Calculated properties

Within r2SCAN, SrScAg2 in P4/mmm, #123 is found to have a unscreened plasma energy of free electrons of 4.55 eV, a least unscreened plasma energy over polarisations of 3.95 eV, a lowest plasmon of 10.38 eV, a plasmonic quality −ε1/ε2 at 633 nm of 0.11, a sunlight absorbed by an opaque piece of 41 % and a daylight through a 10 nm film of 41 %.
MnCr2Ti3(PO4)6 in P1 was studied in r²SCAN+U, where its field gradient Vzz (Mn) equals 3.28 ×10²¹ V/m², its field gradient's asymmetry (Mn) equals 0.77, its quadrupole coupling size (Mn) equals 26.2 MHz and its highest NQR line (Mn) equals 7.20 MHz.
BaYCo4P4 in P4/mmm, #123 was studied in r2SCAN, where its interband ε2 (3 eV) equals 7.4 and its interband ε2 (5 eV) equals 9.7.
ScCo2P2 in P4/nmm, #129 was studied in r2SCAN, where its mean Bader basin volume (Sc) equals 10.4 Å³, its mean Bader basin volume (Co) equals 11.5 Å³ and its mean Bader basin volume (P) equals 15.2 Å³.
Within r²SCAN+rVV10, Nb2AsS10 in P21212 is found to have a hole mass (along b) of 1.5 m_e and a hole mass (along a) of 3.2 m_e.
V3Cr2Ga3 in Imm2, #44 was studied in r2SCAN, where its states at the Fermi level equals 0.43 per eV per atom.
Within r2SCAN, Y2CrZnC in P4/mmm, #123 is found to have a states at the Fermi level per eV per atom of its element (Y 4d) of 0.42, a states at the Fermi level per eV per atom of its element (Cr 3d) of 0.28, a states at the Fermi level per eV per atom of its element (Zn 3d) of 0.008 and a states at the Fermi level per eV per atom of its element (C 2p) of 0.060.
Within GW (G₀W₀@HSE06), Ca4IrO6 in R-3c, #167 is found to have a calculated least direct gap of 1.96 eV, a distance between the two spins' valence tops of 0.28 eV, a distance between the two spins' conduction bottoms of 3.23 eV, a quasiparticle weight at valence top of 0.77 and a quasiparticle weight at conduction bottom of 0.77.
Sc6CO5 in C2/m, #12 was studied in r2SCAN, where its permittivity at 633 nm (ε1) equals -6.9 and its permittivity at 633 nm (ε2) equals 1.8.
ordered AgBSe1.5S0.5 in C2, #5 was studied in r2SCAN, where its elastic constant (C46) equals -11.5 GPa.
Gd3Mg2Au3Al in Amm2, #38 was studied in r2SCAN, where its resistivity times mean free path along worst axis equals 38.7 ×10⁻¹⁶ Ω m².
Within r2SCAN, Ca2Ru2Ge2C in C2/m, #12 is found to have an interband ε2 (0.5 eV) of 23, an interband ε2 (0.75 eV) of 20, an interband ε2 (1 eV) of 17, an interband ε2 (1.25 eV) of 18, an interband ε2 (1.5 eV) of 15 and an interband ε2 (2 eV) of 13.
Within r2SCAN, Sc5Pt6Sn in Immm is found to have a field gradient Vzz (Sn) of 4.33 ×10²¹ V/m² and a field gradient's asymmetry (Sn) of 0.44.
Within r²SCAN+rVV10, BaPdSb3 in Cmcm is found to have a unscreened plasma energy of free electrons of 4.45 eV, a least unscreened plasma energy over polarisations of 1.78 eV, a lowest plasmon of 12.71 eV, a plasmonic quality −ε1/ε2 at 633 nm of 0.05, a sunlight absorbed by an opaque piece of 41 % and a daylight through a 10 nm film of 31 %.
Tl2TeI2Br4 in I4/m, #87 was studied in r²SCAN+rVV10 shifted to the HSE06 gap, where its refractive index at 589 nm (across c) equals 2.77 and its refractive index at 589 nm (along c) equals 3.29.
Within r2SCAN, La5Mn2B6 in R-3m, #166 is found to have a states at the Fermi level of 0.57 per eV per atom.
Within r2SCAN, Rb2ZrCl2F4 in C2/m, #12 is found to have a field gradient Vzz (F) of -2.07 ×10²¹ V/m² and a field gradient's asymmetry (F) of 0.99.
Within r2SCAN, Cu2FeSiS4 in Pmn21 is found to have a hole mass (along b) of 6.0 m_e, a hole mass (along a) of 6.0 m_e and a hole mass (along c) of 11 m_e.
Ti5P3 in P63/mcm, #193 was studied in r2SCAN, where its field gradient Vzz (P) equals 2.86 ×10²¹ V/m² and its field gradient's asymmetry (P) equals 0.56.
Within r2SCAN, TlBi2PuO8 in C2/m, #12 is found to have a field gradient Vzz (Tl) of -77.2 ×10²¹ V/m², a field gradient's asymmetry (Tl) of 0.42, a field gradient Vzz (Bi) of -29.7 ×10²¹ V/m², a field gradient's asymmetry (Bi) of 0.64, a quadrupole coupling size (Bi) of 303 MHz and a highest NQR line (Bi) of 48.8 MHz.
Within r2SCAN, B1 hafnium nitride is found to have a mean Bader charge (Hf) of 2.03 e and a mean Bader charge (N) of -2.03 e.
Pd2Au2Zn in C2/m, #12 was studied in r2SCAN, where its electrons per atom (filled shells, Pd 4d) equals 9.5, its band centre from the Fermi level (filled shells, Pd 4d) equals -2.51 eV, its electrons per atom (filled shells, Au 5d) equals 9.7, its band centre from the Fermi level (filled shells, Au 5d) equals -4.49 eV, its electrons per atom (filled shells, Zn 3d) equals 10 and its band centre from the Fermi level (filled shells, Zn 3d) equals -7.43 eV.
ureyite (NaCrSi2O6) was studied in r²SCAN+U shifted to the HSE06 gap, where its refractive index at 589 nm (at 10° from c) equals 1.73, its refractive index at 589 nm (along b) equals 1.74 and its refractive index at 589 nm (at 28° from a) equals 1.75. When it is measured, the refractive index is 1.762 (ureyite, at 589 nm, greatest principal value).
Y3CuTe2 in C2/m was studied in r²SCAN+rVV10, where its absorption of a small sphere in water (400 to 700 nm) equals 16 μm²/μm³ and its absorption of a small sphere in water (700 to 1350 nm) equals 14 μm²/μm³.